Relaxed structures from a DFT study of the reaction O-H* + SiH3(NiPr2) → O-SiH3* + HNiPr2 (first ligand exchange) on GaN(0001), with OH on three in four of the top Ga atoms and H2O on the rest

They can include metastable forms and reference structures, such as a clean host or a free molecule. Learned potentials proposed many of the starting structures, and made any amorphous part.

A slab (C6Ga48H41N49O12Si), relaxed in r2SCAN+rVV10 with the first 57 atoms held:
157
Lattice="11.0056 0 0 -5.5028 9.5311 0 0 0 30" pbc="T T F"
H 1.828 0.011 6
H -0.904 1.588 6.001
H 1.827 3.166 6.001
H 7.331 3.188 6
H 4.599 4.765 6.001
H 7.33 6.343 6
H 1.828 6.365 6.001
H -0.904 7.942 6.001
H 1.828 9.52 6.001
N 7.339 0.003 7.021
N 4.586 1.588 6.954
N 10.085 1.588 7.021
N 1.836 3.18 7.021
N 7.339 3.174 7.02
N -0.917 4.766 6.954
N 4.582 4.765 7.021
N -3.667 6.357 7.02
N 1.836 6.351 7.021
N -0.921 7.942 7.021
N 4.586 7.943 6.954
N -3.667 9.528 7.02
Ga 3.708 0.068 7.604
Ga 0.917 1.588 7.64
Ga 6.341 1.589 7.604
Ga 3.708 3.109 7.604
Ga -1.795 3.245 7.604
Ga 0.839 4.766 7.604
Ga 6.42 4.765 7.64
Ga -1.795 6.286 7.604
Ga 3.708 6.422 7.604
Ga 0.917 7.943 7.64
Ga 6.342 7.943 7.604
Ga 3.708 9.463 7.604
N 3.668 0 9.56
N 9.171 0 9.56
N 0.917 1.589 9.56
N 6.42 1.589 9.56
N -1.834 3.177 9.56
N 3.668 3.177 9.56
N 0.917 4.766 9.56
N 6.42 4.766 9.56
N -1.834 6.354 9.56
N 3.668 6.354 9.56
N -4.586 7.943 9.56
N 0.917 7.943 9.56
Ga 1.834 0 10.198
Ga 7.337 0 10.198
Ga -0.917 1.589 10.198
Ga 4.586 1.589 10.198
Ga 1.834 3.177 10.198
Ga 7.337 3.177 10.198
Ga -0.917 4.766 10.198
Ga 4.586 4.766 10.198
Ga -3.669 6.354 10.198
Ga 1.834 6.354 10.198
Ga -0.917 7.943 10.198
Ga 4.586 7.943 10.198
N -0.913 1.602 12.133
N 1.836 3.173 12.144
N 7.336 3.163 12.145
N -0.917 4.775 12.142
N 4.587 4.769 12.142
N 7.339 6.34 12.134
N 1.828 6.357 12.142
N -0.912 7.941 12.145
N 4.584 7.955 12.136
N -3.666 9.525 12.13
N 4.59 1.591 12.154
N 1.823 9.528 12.151
Ga 9.167 0.022 12.771
Ga 0.919 1.575 12.776
Ga 6.418 1.582 12.827
Ga -1.832 3.191 12.792
Ga 3.672 3.178 12.785
Ga 0.912 4.766 12.786
Ga 6.427 4.752 12.784
Ga -1.837 6.358 12.804
Ga 3.664 6.367 12.764
Ga -4.579 7.93 12.764
Ga 0.914 7.938 12.819
Ga -1.834 9.528 12.79
N 9.178 0.041 14.707
N 0.931 1.566 14.708
N -1.83 3.203 14.727
N 6.42 4.734 14.719
N 0.919 4.756 14.732
N -1.852 6.36 14.748
N 3.675 6.385 14.709
N 6.423 7.917 14.695
N -1.843 9.529 14.724
N 6.412 1.57 14.803
N 3.672 3.197 14.751
N 0.918 7.922 14.772
Ga 1.824 3.164 15.295
Ga 4.597 4.792 15.287
Ga 4.598 7.979 15.259
Ga -0.9 1.624 15.359
Ga 4.559 1.578 15.398
Ga 7.356 3.165 15.404
Ga -0.918 4.78 15.404
Ga 1.848 6.335 15.391
Ga 7.32 6.338 15.384
Ga -0.935 7.946 15.403
Ga -3.669 9.505 15.365
Ga 1.857 9.506 15.408
O 4.221 1.659 17.213
O -0.62 1.813 17.166
O 1.877 2.883 17.214
O 7.63 3.3 17.22
O -0.704 5.087 17.201
O 4.587 5.066 17.204
O 2.186 6.102 17.19
O 6.971 6.244 17.201
O -1.014 8.183 17.219
O 4.654 8.217 17.18
O -3.957 9.349 17.183
O 2.252 9.373 17.207
H 2.702 2.328 17.413
H 3.709 5.523 17.422
H 5.391 5.641 17.407
H 3.83 8.74 17.419
H 5.513 8.717 17.387
H 1.041 2.4 17.463
H 7.411 5.447 17.54
H 4.276 0.766 17.59
H 9.57 2.093 17.605
H 1.441 5.65 17.613
H -3.318 8.721 17.554
H 6.946 2.863 17.741
H -1.211 4.469 17.739
H -0.957 7.323 17.66
H 1.574 8.884 17.69
H 0.25 0.699 19.179
H 2.205 1.067 19.224
H 3.92 2.753 19.745
H 8.934 0.754 19.898
H 4.65 8.097 19.938
H 2.303 3.42 20.03
H 4.363 0.283 20.117
H -4.601 8.059 20.124
C 0.048 0.526 20.24
C 2.433 1.269 20.276
H -1.253 2.256 20.37
C 3.025 2.674 20.367
C 9.708 1.178 20.543
C 5.492 8.545 20.473
H -2.453 8.743 20.627
C 3.454 0.22 20.723
N 1.145 1.172 20.979
H 3.311 2.913 21.394
H 5.373 8.327 21.537
H 9.395 1.012 21.578
H 3.737 0.375 21.767
Si 0.955 1.637 22.624
H 0.276 2.95 22.813
H 2.294 1.733 23.253
H 0.149 0.634 23.369

A slab (C6Ga48H41N49O12Si), relaxed in r2SCAN+rVV10 with the first 57 atoms held:
157
Lattice="11.0056 0 0 -5.5028 9.5311 0 0 0 30" pbc="T T F"
H 1.828 0.011 6
H -0.904 1.588 6.001
H 1.827 3.166 6.001
H 7.331 3.188 6
H 4.599 4.765 6.001
H 7.33 6.343 6
H 1.828 6.365 6.001
H -0.904 7.942 6.001
H 1.828 9.52 6.001
N 7.339 0.003 7.021
N 4.586 1.588 6.954
N 10.085 1.588 7.021
N 1.836 3.18 7.021
N 7.339 3.174 7.02
N -0.917 4.766 6.954
N 4.582 4.765 7.021
N -3.667 6.357 7.02
N 1.836 6.351 7.021
N -0.921 7.942 7.021
N 4.586 7.943 6.954
N -3.667 9.528 7.02
Ga 3.708 0.068 7.604
Ga 0.917 1.588 7.64
Ga 6.341 1.589 7.604
Ga 3.708 3.109 7.604
Ga -1.795 3.245 7.604
Ga 0.839 4.766 7.604
Ga 6.42 4.765 7.64
Ga -1.795 6.286 7.604
Ga 3.708 6.422 7.604
Ga 0.917 7.943 7.64
Ga 6.342 7.943 7.604
Ga 3.708 9.463 7.604
N 3.668 0 9.56
N 9.171 0 9.56
N 0.917 1.589 9.56
N 6.42 1.589 9.56
N -1.834 3.177 9.56
N 3.668 3.177 9.56
N 0.917 4.766 9.56
N 6.42 4.766 9.56
N -1.834 6.354 9.56
N 3.668 6.354 9.56
N -4.586 7.943 9.56
N 0.917 7.943 9.56
Ga 1.834 0 10.198
Ga 7.337 0 10.198
Ga -0.917 1.589 10.198
Ga 4.586 1.589 10.198
Ga 1.834 3.177 10.198
Ga 7.337 3.177 10.198
Ga -0.917 4.766 10.198
Ga 4.586 4.766 10.198
Ga -3.669 6.354 10.198
Ga 1.834 6.354 10.198
Ga -0.917 7.943 10.198
Ga 4.586 7.943 10.198
N 7.331 0 12.146
N -0.912 1.602 12.134
N 1.836 3.17 12.144
N 7.335 3.167 12.146
N -0.921 4.776 12.143
N 4.592 4.77 12.143
N 1.833 6.346 12.134
N 7.338 6.345 12.142
N -0.914 7.941 12.139
N 4.582 7.957 12.133
N -3.667 9.522 12.136
N 4.583 1.59 12.152
Ga 9.175 0.019 12.776
Ga 0.919 1.572 12.783
Ga 6.412 1.586 12.809
Ga -1.832 3.189 12.795
Ga 3.672 3.182 12.785
Ga 0.91 4.76 12.784
Ga 6.429 4.756 12.793
Ga -1.836 6.362 12.807
Ga 3.669 6.37 12.77
Ga 0.918 7.93 12.781
Ga 6.415 7.934 12.785
Ga -1.835 9.525 12.797
N 9.175 0.046 14.716
N 0.929 1.562 14.715
N -1.834 3.203 14.728
N 0.911 4.746 14.731
N 6.426 4.738 14.738
N 3.677 6.384 14.703
N 0.936 7.912 14.715
N 6.401 7.92 14.716
N -1.834 9.518 14.735
N 6.401 1.57 14.783
N 3.674 3.201 14.753
N -1.841 6.374 14.759
Ga 1.824 3.158 15.292
Ga 4.596 4.802 15.291
Ga 1.846 9.508 15.296
Ga -0.899 1.625 15.378
Ga 4.552 1.578 15.396
Ga 7.356 3.16 15.409
Ga -0.927 4.78 15.406
Ga 1.852 6.324 15.366
Ga 7.324 6.35 15.38
Ga -0.898 7.947 15.394
Ga 4.582 7.976 15.363
Ga -3.676 9.495 15.387
O 4.256 1.698 17.22
O -0.687 1.861 17.188
O 1.916 2.859 17.208
O 7.598 3.123 17.223
O -0.813 5.11 17.211
O 4.598 5.093 17.217
O 2.156 6.096 17.17
O 7.027 6.366 17.206
O -0.582 8.143 17.206
O 4.304 8.124 17.191
O 1.956 9.206 17.21
O -3.829 9.423 17.199
H 2.776 2.335 17.393
H 3.728 5.56 17.432
H 5.385 5.67 17.436
H 2.844 8.709 17.378
H 1.123 2.342 17.493
H -3.707 8.513 17.51
H 1.166 8.659 17.462
H 4.232 0.808 17.606
H 9.468 2.13 17.571
H 1.4 5.654 17.582
H 7.617 5.735 17.642
H 4.962 8.741 17.551
H 6.826 2.803 17.704
H -0.971 4.315 17.731
H -0.768 7.309 17.662
H 0.322 0.544 19.213
H 2.308 1.097 19.325
H 5.664 7.622 19.593
H 3.459 3.245 19.743
H -3.688 8.191 19.841
H 1.706 3.443 19.929
H 3.727 9.148 20.064
C 0.298 0.165 20.242
C -4.708 8.25 20.227
H 4.548 1.023 20.32
C 2.592 2.959 20.345
C 2.421 1.44 20.36
C 9.856 0.233 20.713
H 9.48 1.258 20.686
C 3.673 0.766 20.924
H -1.936 9.211 20.933
N 1.172 1.044 21.033
H 6.293 7.837 21.239
H 2.745 3.34 21.356
H 4.236 9.381 21.731
H 3.869 1.097 21.946
Si 0.89 1.322 22.707
H -0.312 2.159 22.969
H 2.07 2.032 23.255
H 0.701 0.065 23.484

A slab (C6Ga48H41N49O12Si), relaxed in r2SCAN+rVV10 with the first 57 atoms held:
157
Lattice="11.0056 0 0 -5.5028 9.5311 0 0 0 30" pbc="T T F"
H 1.828 0.011 6
H -0.904 1.588 6.001
H 1.827 3.166 6.001
H 7.331 3.188 6
H 4.599 4.765 6.001
H 7.33 6.343 6
H 1.828 6.365 6.001
H -0.904 7.942 6.001
H 1.828 9.52 6.001
N 7.339 0.003 7.021
N 4.586 1.588 6.954
N 10.085 1.588 7.021
N 1.836 3.18 7.021
N 7.339 3.174 7.02
N -0.917 4.766 6.954
N 4.582 4.765 7.021
N -3.667 6.357 7.02
N 1.836 6.351 7.021
N -0.921 7.942 7.021
N 4.586 7.943 6.954
N -3.667 9.528 7.02
Ga 3.708 0.068 7.604
Ga 0.917 1.588 7.64
Ga 6.341 1.589 7.604
Ga 3.708 3.109 7.604
Ga -1.795 3.245 7.604
Ga 0.839 4.766 7.604
Ga 6.42 4.765 7.64
Ga -1.795 6.286 7.604
Ga 3.708 6.422 7.604
Ga 0.917 7.943 7.64
Ga 6.342 7.943 7.604
Ga 3.708 9.463 7.604
N 3.668 0 9.56
N 9.171 0 9.56
N 0.917 1.589 9.56
N 6.42 1.589 9.56
N -1.834 3.177 9.56
N 3.668 3.177 9.56
N 0.917 4.766 9.56
N 6.42 4.766 9.56
N -1.834 6.354 9.56
N 3.668 6.354 9.56
N -4.586 7.943 9.56
N 0.917 7.943 9.56
Ga 1.834 0 10.198
Ga 7.337 0 10.198
Ga -0.917 1.589 10.198
Ga 4.586 1.589 10.198
Ga 1.834 3.177 10.198
Ga 7.337 3.177 10.198
Ga -0.917 4.766 10.198
Ga 4.586 4.766 10.198
Ga -3.669 6.354 10.198
Ga 1.834 6.354 10.198
Ga -0.917 7.943 10.198
Ga 4.586 7.943 10.198
N -0.913 1.602 12.133
N 1.836 3.173 12.143
N 7.337 3.163 12.145
N -0.917 4.774 12.142
N 4.586 4.769 12.143
N 7.338 6.341 12.134
N 1.828 6.356 12.14
N -0.913 7.941 12.144
N 4.584 7.956 12.135
N -3.666 9.526 12.13
N 4.59 1.591 12.156
N 1.823 9.529 12.152
Ga 9.168 0.023 12.77
Ga 0.919 1.575 12.778
Ga 6.418 1.585 12.83
Ga -1.831 3.19 12.795
Ga 3.67 3.177 12.786
Ga 0.913 4.764 12.787
Ga 6.429 4.752 12.782
Ga -1.837 6.357 12.802
Ga 3.664 6.369 12.761
Ga -4.58 7.932 12.765
Ga 0.913 7.937 12.815
Ga -1.835 9.527 12.791
N 9.179 0.042 14.706
N 0.931 1.566 14.708
N -1.829 3.202 14.729
N 6.421 4.735 14.717
N 0.922 4.754 14.732
N -1.853 6.359 14.747
N 3.674 6.39 14.705
N 6.422 7.921 14.696
N -1.844 9.527 14.725
N 6.413 1.575 14.809
N 3.669 3.196 14.756
N 0.916 7.92 14.765
Ga 1.822 3.163 15.306
Ga 4.596 4.794 15.272
Ga 4.597 7.982 15.263
Ga -0.9 1.624 15.363
Ga 4.558 1.577 15.4
Ga 7.357 3.17 15.417
Ga -0.916 4.781 15.404
Ga 1.848 6.336 15.389
Ga 7.319 6.341 15.374
Ga -0.934 7.944 15.399
Ga -3.671 9.507 15.371
Ga 1.855 9.504 15.398
O 4.196 1.627 17.211
O -0.622 1.797 17.173
O 1.856 2.856 17.226
O 7.708 3.365 17.21
O -0.667 5.095 17.197
O 4.616 5.092 17.181
O 2.19 6.087 17.187
O 6.969 6.268 17.196
O -0.996 8.164 17.219
O 4.666 8.229 17.188
O 2.237 9.336 17.192
O -3.967 9.365 17.192
H 2.666 2.277 17.412
H 3.738 5.54 17.409
H 5.43 5.669 17.367
H 3.838 8.742 17.424
H 5.522 8.748 17.381
H 1.006 2.374 17.451
H 7.444 5.496 17.547
H 4.261 0.729 17.574
H 9.598 2.181 17.589
H 1.443 5.624 17.596
H -0.936 7.294 17.64
H -3.351 8.715 17.561
H -1.224 4.529 17.744
H 1.551 8.844 17.66
H 7.059 3.066 17.865
H 4.407 3.13 19.082
H 7.986 1.073 19.248
H -1.563 3.197 19.542
H 5.965 5.023 19.546
H -2.651 5.336 19.761
H 3.66 4.488 19.927
C 4.392 3.683 20.02
H 5.709 1.567 20.148
N 6.858 3.296 20.242
C 7.749 1.002 20.31
Si 8.451 3.968 20.331
C 5.753 4.289 20.333
H 1.977 9.498 20.528
C 6.593 1.917 20.694
H 4.047 3.02 20.817
H 8.65 1.228 20.89
H 4.97 5.861 21.593
H -1.982 4.086 21.705
C 5.719 5.069 21.651
H 6.682 5.542 21.859
C 6.312 1.793 22.193
H 6.198 0.741 22.467
H 5.4 2.31 22.486
H 5.47 4.429 22.498
H 7.141 2.207 22.773

A slab (C6Ga48H41N49O12Si), relaxed in r2SCAN+rVV10 with the first 57 atoms held:
157
Lattice="11.0056 0 0 -5.5028 9.5311 0 0 0 30" pbc="T T F"
H 1.828 0.011 6
H -0.904 1.588 6.001
H 1.827 3.166 6.001
H 7.331 3.188 6
H 4.599 4.765 6.001
H 7.33 6.343 6
H 1.828 6.365 6.001
H -0.904 7.942 6.001
H 1.828 9.52 6.001
N 7.339 0.003 7.021
N 4.586 1.588 6.954
N 10.085 1.588 7.021
N 1.836 3.18 7.021
N 7.339 3.174 7.02
N -0.917 4.766 6.954
N 4.582 4.765 7.021
N -3.667 6.357 7.02
N 1.836 6.351 7.021
N -0.921 7.942 7.021
N 4.586 7.942 6.954
N -3.667 9.528 7.02
Ga 3.708 0.068 7.604
Ga 0.917 1.588 7.64
Ga 6.341 1.589 7.604
Ga 3.708 3.109 7.604
Ga -1.795 3.245 7.604
Ga 0.839 4.766 7.604
Ga 6.42 4.765 7.64
Ga -1.795 6.286 7.604
Ga 3.708 6.422 7.604
Ga 0.917 7.942 7.64
Ga 6.342 7.943 7.604
Ga 3.708 9.463 7.604
N 3.668 0 9.56
N 9.171 0 9.56
N 0.917 1.588 9.56
N 6.42 1.588 9.56
N -1.834 3.177 9.56
N 3.668 3.177 9.56
N 0.917 4.766 9.56
N 6.42 4.766 9.56
N -1.834 6.354 9.56
N 3.668 6.354 9.56
N -4.586 7.943 9.56
N 0.917 7.943 9.56
Ga 1.834 0 10.198
Ga 7.337 0 10.198
Ga -0.917 1.588 10.198
Ga 4.586 1.588 10.198
Ga 1.834 3.177 10.198
Ga 7.337 3.177 10.198
Ga -0.917 4.766 10.198
Ga 4.586 4.766 10.198
Ga -3.668 6.354 10.198
Ga 1.834 6.354 10.198
Ga -0.917 7.943 10.198
Ga 4.586 7.943 10.198
N -0.913 1.602 12.132
N 1.836 3.173 12.142
N 7.336 3.163 12.145
N -0.917 4.774 12.142
N 4.587 4.769 12.143
N 7.338 6.34 12.133
N 1.827 6.357 12.14
N -0.913 7.941 12.145
N 4.585 7.955 12.134
N -3.666 9.524 12.13
N 4.59 1.59 12.155
N 1.823 9.529 12.151
Ga 9.168 0.021 12.769
Ga 0.919 1.575 12.776
Ga 6.418 1.584 12.83
Ga -1.832 3.19 12.794
Ga 3.67 3.177 12.785
Ga 0.913 4.765 12.786
Ga 6.428 4.752 12.785
Ga -1.838 6.357 12.804
Ga 3.663 6.369 12.762
Ga -4.579 7.931 12.767
Ga 0.913 7.938 12.816
Ga -1.835 9.527 12.791
N 9.18 0.039 14.702
N 0.932 1.565 14.705
N -1.829 3.201 14.729
N 6.42 4.733 14.72
N 0.921 4.755 14.731
N -1.854 6.359 14.748
N 3.673 6.39 14.705
N 6.424 7.918 14.699
N -1.843 9.528 14.724
N 6.412 1.573 14.81
N 3.668 3.197 14.751
N 0.916 7.923 14.768
Ga 1.822 3.163 15.302
Ga 4.594 4.793 15.276
Ga 4.598 7.98 15.264
Ga -0.899 1.621 15.357
Ga 4.555 1.578 15.4
Ga 7.357 3.167 15.414
Ga -0.915 4.781 15.403
Ga 1.847 6.337 15.388
Ga 7.318 6.338 15.386
Ga -0.935 7.945 15.4
Ga -3.67 9.507 15.371
Ga 1.859 9.506 15.401
O 4.195 1.645 17.211
O -0.612 1.783 17.165
O 1.848 2.863 17.22
O 7.684 3.348 17.218
O -0.673 5.088 17.196
O 4.574 5.079 17.185
O 2.178 6.101 17.19
O 6.963 6.242 17.204
O -1.008 8.174 17.219
O 4.67 8.226 17.185
O -3.956 9.362 17.192
O 2.265 9.362 17.194
H 2.664 2.297 17.413
H 1 2.375 17.442
H 3.692 5.534 17.402
H 5.381 5.648 17.392
H 3.845 8.748 17.419
H 5.529 8.738 17.381
H 7.403 5.442 17.54
H 4.24 0.746 17.575
H 9.606 2.148 17.592
H 1.432 5.634 17.598
H -0.944 7.306 17.645
H -3.324 8.725 17.56
H -1.247 4.535 17.738
H 1.577 8.891 17.68
H 7.038 2.968 17.826
H 6.055 1.064 18.954
H 4.979 3.456 19.361
H -1.322 3.046 19.483
H 5.833 4.96 19.729
H -2.585 5.101 19.767
H 8.325 1.124 19.95
H 0.928 9.13 19.879
C 6.25 0.674 19.953
C 5.274 4.128 20.168
Si 8.754 3.784 20.374
H 5.347 0.804 20.553
C 7.46 1.362 20.581
N 7.334 2.831 20.552
H 4.37 4.539 20.626
C 6.135 3.406 21.197
H 5.556 2.57 21.599
H -1.496 4.078 21.628
C 7.732 0.824 21.986
H 7.017 5.211 22.036
H 2.366 9.272 21.968
H 8.632 1.276 22.408
C 6.476 4.321 22.372
H 6.897 1.042 22.656
H 5.563 4.665 22.862
H 7.093 3.806 23.109

A slab (Ga48H26N48O12Si), relaxed in r2SCAN+rVV10 with the first 57 atoms held:
135
Lattice="11.0056 0 0 -5.5028 9.5311 0 0 0 30" pbc="T T F"
H 1.828 0.011 6
H -0.904 1.588 6.001
H 1.827 3.166 6.001
H 7.331 3.188 6
H 4.599 4.765 6.001
H 7.33 6.343 6
H 1.828 6.365 6.001
H -0.904 7.942 6.001
H 1.828 9.52 6.001
N 7.339 0.003 7.021
N 4.586 1.588 6.954
N 10.085 1.588 7.021
N 1.836 3.18 7.021
N 7.339 3.174 7.02
N -0.917 4.766 6.954
N 4.582 4.765 7.021
N -3.667 6.357 7.02
N 1.836 6.351 7.021
N -0.921 7.942 7.021
N 4.586 7.943 6.954
N -3.667 9.528 7.02
Ga 3.708 0.068 7.604
Ga 0.917 1.588 7.64
Ga 6.341 1.589 7.604
Ga 3.708 3.109 7.604
Ga -1.795 3.245 7.604
Ga 0.839 4.766 7.604
Ga 6.42 4.765 7.64
Ga -1.795 6.286 7.604
Ga 3.708 6.422 7.604
Ga 0.917 7.943 7.64
Ga 6.342 7.943 7.604
Ga 3.708 9.463 7.604
N 3.668 0 9.56
N 9.171 0 9.56
N 0.917 1.589 9.56
N 6.42 1.589 9.56
N -1.834 3.177 9.56
N 3.668 3.177 9.56
N 0.917 4.766 9.56
N 6.42 4.766 9.56
N -1.834 6.354 9.56
N 3.668 6.354 9.56
N -4.586 7.943 9.56
N 0.917 7.943 9.56
Ga 1.834 0 10.198
Ga 7.337 0 10.198
Ga -0.917 1.589 10.198
Ga 4.586 1.589 10.198
Ga 1.834 3.177 10.198
Ga 7.337 3.177 10.198
Ga -0.917 4.766 10.198
Ga 4.586 4.766 10.198
Ga -3.669 6.354 10.198
Ga 1.834 6.354 10.198
Ga -0.917 7.943 10.198
Ga 4.586 7.943 10.198
N 7.332 0.002 12.145
N -0.916 1.602 12.131
N 4.59 1.586 12.145
N 1.836 3.168 12.133
N -0.919 4.773 12.139
N 4.593 4.774 12.148
N 7.339 6.336 12.144
N 1.834 6.355 12.143
N -0.914 7.945 12.138
N 4.583 7.95 12.141
N -3.668 9.52 12.129
N 7.327 3.175 12.157
Ga 3.665 -0.001 12.791
Ga 9.171 0.02 12.775
Ga 0.918 1.571 12.769
Ga 6.415 1.583 12.822
Ga -1.837 3.189 12.793
Ga 3.675 3.177 12.773
Ga 0.914 4.757 12.767
Ga 6.421 4.761 12.827
Ga -1.83 6.362 12.799
Ga 3.671 6.362 12.782
Ga 0.914 7.946 12.792
Ga 6.425 7.928 12.774
N 9.184 0.043 14.711
N 0.927 1.562 14.694
N -1.836 3.205 14.73
N 3.669 3.185 14.708
N 0.928 4.746 14.711
N -1.825 6.37 14.739
N 3.668 6.384 14.746
N 0.919 7.936 14.735
N 6.421 7.91 14.706
N -1.849 9.527 14.725
N 6.407 1.567 14.791
N 6.408 4.754 14.796
Ga 1.837 3.15 15.273
Ga 1.825 6.351 15.301
Ga 4.6 7.98 15.286
Ga -0.899 1.628 15.361
Ga 4.551 1.585 15.384
Ga 7.345 3.159 15.411
Ga -0.909 4.783 15.381
Ga 4.56 4.771 15.384
Ga -3.65 6.345 15.401
Ga -0.916 7.957 15.402
Ga -3.678 9.507 15.372
Ga 1.86 9.513 15.396
O -0.577 1.807 17.169
O 4.21 1.795 17.19
O 1.777 2.894 17.194
O 7.607 3.109 17.204
O 4.194 4.901 17.19
O -0.549 4.976 17.178
O 1.862 6.071 17.217
O -3.384 6.479 17.221
O -0.709 8.278 17.196
O 4.628 8.255 17.202
O 2.226 9.259 17.18
O -3.968 9.374 17.191
H 2.572 2.327 17.417
H 0.893 2.408 17.378
H 2.693 5.524 17.416
H 3.753 8.713 17.422
H 5.428 8.841 17.393
H 1.011 5.593 17.451
H -3.563 8.539 17.482
H 4.37 0.953 17.642
H -1.278 2.338 17.572
H 1.474 8.866 17.644
H 4.369 4.076 17.663
H -1.343 5.238 17.663
H 6.887 6.124 17.737
H -1.264 7.704 17.735
Si 7.094 2.94 18.73
H 6.476 1.623 19.022
H 6.107 4 19.089
H 8.273 3.108 19.625

A slab (Ga48H26N48O12Si), relaxed in r2SCAN+rVV10 with the first 57 atoms held:
135
Lattice="11.0056 0 0 -5.5028 9.5311 0 0 0 30" pbc="T T F"
H 1.828 0.011 6
H -0.904 1.588 6.001
H 1.827 3.166 6.001
H 7.331 3.188 6
H 4.599 4.765 6.001
H 7.33 6.343 6
H 1.828 6.365 6.001
H -0.904 7.942 6.001
H 1.828 9.52 6.001
N 7.339 0.003 7.021
N 4.586 1.588 6.954
N 10.085 1.588 7.021
N 1.836 3.18 7.021
N 7.339 3.174 7.02
N -0.917 4.766 6.954
N 4.582 4.765 7.021
N -3.667 6.357 7.02
N 1.836 6.351 7.021
N -0.921 7.942 7.021
N 4.586 7.943 6.954
N -3.667 9.528 7.02
Ga 3.708 0.068 7.604
Ga 0.917 1.588 7.64
Ga 6.341 1.589 7.604
Ga 3.708 3.109 7.604
Ga -1.795 3.245 7.604
Ga 0.839 4.766 7.604
Ga 6.42 4.765 7.64
Ga -1.795 6.286 7.604
Ga 3.708 6.422 7.604
Ga 0.917 7.943 7.64
Ga 6.342 7.943 7.604
Ga 3.708 9.463 7.604
N 3.668 0 9.56
N 9.171 0 9.56
N 0.917 1.589 9.56
N 6.42 1.589 9.56
N -1.834 3.177 9.56
N 3.668 3.177 9.56
N 0.917 4.766 9.56
N 6.42 4.766 9.56
N -1.834 6.354 9.56
N 3.668 6.354 9.56
N -4.586 7.943 9.56
N 0.917 7.943 9.56
Ga 1.834 0 10.198
Ga 7.337 0 10.198
Ga -0.917 1.589 10.198
Ga 4.586 1.589 10.198
Ga 1.834 3.177 10.198
Ga 7.337 3.177 10.198
Ga -0.917 4.766 10.198
Ga 4.586 4.766 10.198
Ga -3.669 6.354 10.198
Ga 1.834 6.354 10.198
Ga -0.917 7.943 10.198
Ga 4.586 7.943 10.198
N -0.911 1.601 12.134
N 4.589 1.593 12.15
N 1.834 3.174 12.142
N 7.338 3.165 12.149
N -0.92 4.775 12.145
N 4.591 4.77 12.144
N 7.336 6.342 12.137
N 1.83 6.352 12.141
N -0.912 7.938 12.142
N 4.58 7.955 12.133
N -3.663 9.526 12.127
N 1.823 9.527 12.148
Ga 9.167 0.021 12.77
Ga 0.922 1.574 12.778
Ga 6.417 1.582 12.818
Ga -1.829 3.187 12.799
Ga 3.67 3.181 12.782
Ga 0.91 4.764 12.79
Ga 6.43 4.754 12.794
Ga -1.841 6.359 12.808
Ga 3.666 6.366 12.768
Ga 0.915 7.933 12.809
Ga 6.421 7.938 12.761
Ga -1.831 9.527 12.785
N 9.175 0.04 14.706
N 0.938 1.56 14.709
N -1.825 3.194 14.739
N 3.668 3.202 14.744
N 6.426 4.735 14.739
N 0.914 4.752 14.737
N 3.678 6.385 14.714
N 6.412 7.936 14.687
N -1.829 9.528 14.714
N 6.41 1.567 14.789
N -1.861 6.366 14.756
N 0.92 7.913 14.757
Ga 1.823 3.162 15.303
Ga 4.595 4.788 15.298
Ga 4.597 7.98 15.269
Ga -0.894 1.617 15.365
Ga 4.56 1.585 15.383
Ga 7.352 3.156 15.404
Ga -0.922 4.783 15.41
Ga 1.848 6.329 15.393
Ga 7.308 6.348 15.383
Ga -0.926 7.948 15.396
Ga -3.653 9.5 15.367
Ga 1.849 9.503 15.379
O -0.538 1.671 17.175
O 4.195 1.731 17.183
O 1.856 2.867 17.218
O 7.595 3.16 17.197
O 4.628 5.047 17.207
O -0.668 5.052 17.205
O 2.186 6.091 17.188
O 6.905 6.291 17.185
O -0.927 8.208 17.22
O 4.496 8.229 17.205
O -3.772 9.216 17.183
O 2.214 9.313 17.187
H 1.024 2.346 17.432
H 2.695 2.33 17.411
H 3.771 5.512 17.446
H 5.459 5.605 17.405
H 3.566 8.678 17.358
H -4.044 7.199 17.524
H 5.195 8.85 17.501
H -2.881 9.05 17.529
H 1.446 5.631 17.611
H 4.461 0.945 17.678
H 9.737 2.057 17.675
H -1.451 4.807 17.712
H -0.832 7.348 17.654
H 1.497 8.872 17.662
Si 7.164 2.87 18.731
H 6.352 1.642 18.919
H 6.433 4.014 19.33
H 8.431 2.681 19.502
